DFT results

According to DFT-r2SCAN, TiRhPtGa in No. 119 has a bulk modulus of 217 GPa.

According to DFT-r2SCAN, Bi₆NbO₁₂ in No. 148 has a bulk modulus of 76 GPa.

At the DFT-r2SCAN level, SrTb₂S₄ in No. 62 shows a bulk modulus of 62 GPa.

At the DFT-r2SCAN level, Ba₂In₃Ge₂ in No. 12 shows a bulk modulus of 34 GPa.

At the DFT-r2SCAN level, La₆InSn in No. 123 shows a bulk modulus of 39 GPa.

According to DFT-r2SCAN, Ta5VRu6 in Immm has a bulk modulus of 255 GPa.

At the r2SCAN+rVV10 level, Rb₂SnAs₂ in No. 72 shows a bulk modulus of 21 GPa.

According to DFT-r2SCAN, ordered Cu₃Ga₀.₇₅Al₀.₂₅ in No. 123 has a bulk modulus of 150 GPa.

At the DFT-r2SCAN level, Ti2AlB6 in P6/mmm shows a bulk modulus of 243 GPa.

According to DFT-r2SCAN, Ca3La2Ir3O14 in C2/m has a bulk modulus of 152 GPa.

At the DFT-r2SCAN level, Y₂Pt₄Ga₃Ge in No. 115 shows a bulk modulus of 147 GPa.

According to DFT-r2SCAN, MgGa₃ in No. 221 has a bulk modulus of 58 GPa.

According to DFT-r2SCAN, BaZn₂F₆ in No. 162 has a bulk modulus of 67 GPa.

At the DFT-r2SCAN level, Mg₂Ir₃PdSi₄ in No. 115 shows a bulk modulus of 170 GPa.

At the DFT-r2SCAN level, Sr₃Ag₃Zn₈ in No. 71 shows a bulk modulus of 56 GPa.

At the r2SCAN+U level, ZnNi₂O₄ in No. 88 shows a bulk modulus of 190 GPa.

According to DFT-r2SCAN, ZrAuAl₂ in No. 123 has a bulk modulus of 128 GPa.

According to DFT-r2SCAN, HoMoO₄F in No. 14 has a bulk modulus of 96 GPa.

According to DFT-r2SCAN, KUVO6 in P21/c has a bulk modulus of 39 GPa.

According to DFT-r2SCAN, NbPt₆In in No. 123 has a bulk modulus of 238 GPa.

At the DFT-r2SCAN level, Ti₃NbZn₂ in No. 123 shows a bulk modulus of 111 GPa.

At the DFT-r2SCAN level, Ti₅TaSb₂ in No. 115 shows a bulk modulus of 131 GPa.

At the DFT-r2SCAN level, PdPtAgSn in F-43m shows a bulk modulus of 159 GPa.

At the DFT-r2SCAN level, CaBi2TaO8 in Cmmm shows a bulk modulus of 148 GPa.

At the r2SCAN+rVV10 level, Cs4SnGeS6 in Cm shows a bulk modulus of 18 GPa.

At the DFT-r2SCAN level, MnRuRhZn in No. 216 shows a bulk modulus of 199 GPa.

According to r2SCAN+rVV10, Mg₂Al₂S₅ in No. 164 has a bulk modulus of 47 GPa.

At the r2SCAN+rVV10 level, VTeSe₄ in No. 2 shows a bulk modulus of 24 GPa.

At the DFT-r2SCAN level, YNi₆Ga₄ in No. 187 shows a bulk modulus of 152 GPa.

At the DFT-r2SCAN level, V₅Ru₆Pt in No. 71 shows a bulk modulus of 274 GPa.

At the DFT-r2SCAN level, BaPd(IO₃)₄ in No. 1 shows a bulk modulus of 22 GPa.

At the DFT-r2SCAN level, NiPt in Pmma shows a bulk modulus of 220 GPa.